cubic RhAl (No. 221), hydrogen atoms inserted at random interstitial positions, defect-to-lattice-site ratio 2.8:100, frozen ions, orientationally averaged by LDA + Kubo-Greenwood on PBEsol geometries (remark: not checked against measurements) => electrical resistivity in the T → 0 limit 14.6 μΩ cm, concentration-normalised residual resistivity of the defects 5.2 μΩ cm per % of sites
hexagonal Pd2Si (No. 189), Si lattice sites left vacant at random, 17% of Si sites, equivalent to 5.8 per 100 total lattice sites, no thermal vibrations, isotropic average by LDA + Kubo-Greenwood on PBEsol geometries (remark: not checked against measurements; part may come from the host's own distortion; many defects may have changed form on relaxing; a cell changed shape, which a film might not allow) => electrical resistivity in the T → 0 limit 71.8 μΩ cm, concentration-normalised residual resistivity of the defects 12 μΩ cm per % of sites
tetragonal Al3Hf (No. 139), hafnium atoms randomly occupying aluminum lattice sites, D0₂₂ structure, 6.2 defects per 100 lattice sites, i.e. 8% of the Al sublattice, static lattice, directionally averaged by r²SCAN + Kubo-Greenwood on PBEsol geometries (remark: not checked against measurements; spin-orbit coupling, which is left out, would probably raise it) => electrical resistivity in the T → 0 limit 138 μΩ cm, concentration-normalised residual resistivity of the defects 22 μΩ cm per % of sites
cubic W (No. 229), hydrogen atoms inserted at random interstitial positions, defect-to-lattice-site ratio 12.0:100, frozen ions, orientationally averaged by PBEsol + Kubo-Greenwood (remark: not checked against measurements) => electrical resistivity in the T → 0 limit 8.6 μΩ cm, concentration-normalised residual resistivity of the defects 0.72 μΩ cm per % of sites
TaN (Fm-3m), randomly placed N vacancies, 2.9 per 100 lattice sites, or 6% of the N sites, atoms at rest, averaged over directions by r²SCAN + Kubo-Greenwood on PBEsol geometries (remark: not checked against measurements; may be somewhat high, as the method gives the perfect crystal a resistivity too; the perfect host distorts too; part may come from the host's own distortion) => electrical resistivity in the T → 0 limit 65.6 μΩ cm, concentration-normalised residual resistivity of the defects 23 μΩ cm per % of sites
cubic CoSi2 (No. 225), boron atoms randomly occupying silicon lattice sites, 18% of Si sites, equivalent to 12.1 per 100 total lattice sites, no thermal vibrations, isotropic average by r²SCAN + Kubo-Greenwood on PBEsol geometries (remark: not checked against measurements; many defects may have changed form on relaxing) => electrical resistivity in the T → 0 limit 232 μΩ cm, concentration-normalised residual resistivity of the defects 19 μΩ cm per % of sites
Al3Ni as a non-crystalline solid, rapidly cooled from the melt, vibrations excluded by r²SCAN + Kubo-Greenwood on PBEsol geometries (remark: this method missed its lab check on glasses; not fully relaxed; a learned potential made the glass) => residual (temperature-independent) part of the resistivity 81.9 μΩ cm
tetragonal Re2Al (No. 139), Re lattice sites left vacant at random, 9% of Re sites, equivalent to 6.2 per 100 total lattice sites, no thermal vibrations, isotropic average by PBEsol + Kubo-Greenwood (remark: not checked against measurements) => electrical resistivity in the T → 0 limit 144 μΩ cm, concentration-normalised residual resistivity of the defects 23 μΩ cm per % of sites
cubic IrAl (No. 221), aluminum atoms randomly occupying iridium lattice sites, 24% of Ir sites, equivalent to 11.8 per 100 total lattice sites, no thermal vibrations, isotropic average by PBEsol + Kubo-Greenwood (remark: not checked against measurements; spin-orbit coupling, which is left out, would probably raise it; a cell changed shape, which a film might not allow) => electrical resistivity in the T → 0 limit 91.3 μΩ cm, concentration-normalised residual resistivity of the defects 7.7 μΩ cm per % of sites
cubic TiN (No. 225), oxygen atoms randomly occupying nitrogen lattice sites, 12% of N sites, equivalent to 5.8 per 100 total lattice sites, no thermal vibrations, isotropic average by PBEsol + Kubo-Greenwood (remark: not checked against measurements) => electrical resistivity in the T → 0 limit 23.0 μΩ cm, concentration-normalised residual resistivity of the defects 4.0 μΩ cm per % of sites
orthorhombic Al6Re (No. 63), Re lattice sites left vacant at random, 43% of Re sites, equivalent to 6.1 per 100 total lattice sites, no thermal vibrations, isotropic average by LDA + Kubo-Greenwood on PBEsol geometries (remark: not checked against measurements; the perfect host distorts too) => electrical resistivity in the T → 0 limit 82.4 μΩ cm, concentration-normalised residual resistivity of the defects 13 μΩ cm per % of sites
cubic Rh (No. 225), nitrogen atoms inserted at random interstitial positions, defect-to-lattice-site ratio 2.9:100, frozen ions, orientationally averaged by PBEsol + Kubo-Greenwood (remark: not checked against measurements) => electrical resistivity in the T → 0 limit 7.0 μΩ cm, concentration-normalised residual resistivity of the defects 2.4 μΩ cm per % of sites
hexagonal Al3Ir (No. 194), iridium atoms randomly occupying aluminum lattice sites, 8% of Al sites, equivalent to 6.2 per 100 total lattice sites, no thermal vibrations, isotropic average by PBEsol + Kubo-Greenwood (remark: not checked against measurements; the perfect host distorts too; many defects may have changed form on relaxing) => electrical resistivity in the T → 0 limit 170 μΩ cm, concentration-normalised residual resistivity of the defects 27 μΩ cm per % of sites
tetragonal Al3Ti (No. 139), Ti lattice sites left vacant at random, D0₂₂ structure, 3.1 defects per 100 lattice sites, i.e. 12% of the Ti sublattice, static lattice, directionally averaged by LDA + Kubo-Greenwood on PBEsol geometries (remark: not checked against measurements) => electrical resistivity in the T → 0 limit 110 μΩ cm, concentration-normalised residual resistivity of the defects 35 μΩ cm per % of sites
Ni2Si (Pnma), randomly placed Si atoms on Ni sites, 12.0 per 100 lattice sites, or 18% of the Ni sites, atoms at rest, averaged over directions by r²SCAN + Kubo-Greenwood on PBEsol geometries (remark: not checked against measurements; many defects may have changed form on relaxing; a cell changed shape, which a film might not allow) => electrical resistivity in the T → 0 limit 90.2 μΩ cm, concentration-normalised residual resistivity of the defects 7.5 μΩ cm per % of sites
tetragonal CuAl2 (No. 140), copper atoms randomly occupying aluminum lattice sites, 4% of Al sites, equivalent to 2.9 per 100 total lattice sites, no thermal vibrations, isotropic average by PBEsol + Kubo-Greenwood (remark: not checked against measurements) => electrical resistivity in the T → 0 limit 5.8 μΩ cm, concentration-normalised residual resistivity of the defects 2.0 μΩ cm per % of sites
tetragonal FeSi2 (No. 123), iron atoms randomly occupying silicon lattice sites, defect site fraction 6.2/100 overall, 9% on Si sites, FM initial guess, static ions, mean over x, y and z, σ = σ_↑ + σ_↓ by LDA + Kubo-Greenwood on PBEsol geometries (remark: not checked against measurements; spin mixing could raise it; the true value may be far higher, owing to localization; the host has few or slow carriers, so it may be off severalfold; functionals differ widely on it) => electrical resistivity in the T → 0 limit 323 μΩ cm, concentration-normalised residual resistivity of the defects 52 μΩ cm per % of sites
cubic Al2Y (No. 227), Y lattice sites left vacant at random, 18% of Y sites, equivalent to 5.9 per 100 total lattice sites, no thermal vibrations, isotropic average by r²SCAN + Kubo-Greenwood on PBEsol geometries (remark: not checked against measurements) => electrical resistivity in the T → 0 limit 104 μΩ cm, concentration-normalised residual resistivity of the defects 18 μΩ cm per % of sites
orthorhombic PtSi (No. 62), oxygen atoms inserted at random interstitial positions, defect-to-lattice-site ratio 6.0:100, frozen ions, orientationally averaged by PBEsol + Kubo-Greenwood (remark: not checked against measurements; the perfect host distorts too; part may come from the host's own distortion; many defects may have changed form on relaxing) => electrical resistivity in the T → 0 limit 173 μΩ cm, concentration-normalised residual resistivity of the defects 29 μΩ cm per % of sites
hexagonal Ru (No. 194), phosphorus atoms randomly occupying ruthenium lattice sites, defect-to-lattice-site ratio 6.2:100, frozen ions, orientationally averaged by r²SCAN + Kubo-Greenwood on PBEsol geometries (remark: not checked against measurements) => electrical resistivity in the T → 0 limit 52.5 μΩ cm, concentration-normalised residual resistivity of the defects 8.4 μΩ cm per % of sites
tetragonal Al3Zr (No. 139), oxygen atoms inserted at random interstitial positions, tetragonal D0_23, ratio of defects to lattice sites 2.9:100, frozen lattice, mean over directions by PBEsol + Kubo-Greenwood (remark: not checked against measurements) => electrical resistivity in the T → 0 limit 84.2 μΩ cm, concentration-normalised residual resistivity of the defects 29 μΩ cm per % of sites
Mo2N (I41/amd), randomly placed Si atoms on Mo sites, 12.0 per 100 lattice sites, or 18% of the Mo sites, atoms at rest, averaged over directions by LDA + Kubo-Greenwood on PBEsol geometries (remark: not checked against measurements; the perfect host distorts too; even the perfect host changes shape in PBEsol, so it may not keep this structure; a cell changed shape, which a film might not allow) => electrical resistivity in the T → 0 limit 138 μΩ cm, concentration-normalised residual resistivity of the defects 12 μΩ cm per % of sites
MoSi2 (I4/mmm), randomly placed B atoms on Si sites, 5.8 per 100 lattice sites, or 9% of the Si sites, atoms at rest, averaged over directions by r²SCAN + Kubo-Greenwood on PBEsol geometries (remark: not checked against measurements; over 15% unsure, as the sampled cells differ; the extrapolation to zero broadening is over 20% unsure; the host has few or slow carriers, so it may be off severalfold) => electrical resistivity in the T → 0 limit 45.0 μΩ cm, concentration-normalised residual resistivity of the defects 7.7 μΩ cm per % of sites
hexagonal Co (No. 194), hydrogen atoms inserted at random interstitial positions, defect-to-lattice-site ratio 3.1:100, initial spin moments aligned parallel, no thermal displacements, directional average, majority and minority spin channels as parallel resistors by PBEsol + Kubo-Greenwood (remark: not checked against measurements; the extrapolation to zero broadening is over 20% unsure; may be somewhat high, as the method gives the perfect crystal a resistivity too; spin mixing could raise it; functionals differ widely on it) => electrical resistivity in the T → 0 limit 3.3 μΩ cm, concentration-normalised residual resistivity of the defects 1.1 μΩ cm per % of sites
tetragonal Al3V (No. 139), random substitution of vanadium by aluminum, D0₂₂ structure, 6.2 defects per 100 lattice sites, i.e. 25% of the V sublattice, static lattice, directionally averaged by LDA + Kubo-Greenwood on PBEsol geometries (remark: not checked against measurements; unreliable and perhaps mostly an artifact, as the method gives even the perfect crystal a sizable resistivity; the host has few or slow carriers, so it may be off severalfold) => electrical resistivity in the T → 0 limit 237 μΩ cm, concentration-normalised residual resistivity of the defects 38 μΩ cm per % of sites
cubic TaC (No. 225), ruthenium atoms randomly occupying tantalum lattice sites, 24% of Ta sites, equivalent to 12.0 per 100 total lattice sites, no thermal vibrations, isotropic average by r²SCAN + Kubo-Greenwood on PBEsol geometries (remark: not checked against measurements) => electrical resistivity in the T → 0 limit 212 μΩ cm, concentration-normalised residual resistivity of the defects 18 μΩ cm per % of sites
orthorhombic TiSi2 (No. 63), anti-site disordering, LRO parameter 0.91, ordered = 1, random = 0, no phonons, orientation-averaged by PBEsol + Kubo-Greenwood (remark: not checked against measurements) => electrical resistivity in the T → 0 limit 137 μΩ cm
hexagonal NbSi2 (No. 180), oxygen atoms inserted at random interstitial positions, defect-to-lattice-site ratio 5.8:100, frozen ions, orientationally averaged by LDA + Kubo-Greenwood on PBEsol geometries (remark: not checked against measurements) => electrical resistivity in the T → 0 limit 201 μΩ cm, concentration-normalised residual resistivity of the defects 35 μΩ cm per % of sites
amorphous Rh80P20, melt-quenched, atoms at rest by r²SCAN + Kubo-Greenwood on PBEsol geometries (remark: this method missed its lab check on glasses; a learned potential made the glass) => residual (temperature-independent) part of the resistivity 97.1 μΩ cm
tetragonal Ru2Al3 (No. 139), anti-site disordering, LRO parameter 0.00, ordered = 1, random = 0, no phonons, orientation-averaged by PBEsol + Kubo-Greenwood (remark: not checked against measurements; run without spin, though such a defect may be magnetic; the lattice partly rebuilt itself on relaxing; a cell changed shape, which a film might not allow) => electrical resistivity in the T → 0 limit 212 μΩ cm
tetragonal WSi2 (No. 139), W lattice sites left vacant at random, 17% of W sites, equivalent to 5.8 per 100 total lattice sites, no thermal vibrations, isotropic average by r²SCAN + Kubo-Greenwood on PBEsol geometries (remark: not checked against measurements; the cells have too few levels near the Fermi level for a sure extrapolation; the true value may be far higher, owing to localization; the host has few or slow carriers, so it may be off severalfold) => electrical resistivity in the T → 0 limit 689 μΩ cm, concentration-normalised residual resistivity of the defects 120 μΩ cm per % of sites
Ru80N20 as a non-crystalline solid, rapidly cooled from the melt, vibrations excluded by PBEsol + Kubo-Greenwood (remark: the same calculation in r2SCAN missed its lab check on glasses; a learned potential made the glass) => residual (temperature-independent) part of the resistivity 107 μΩ cm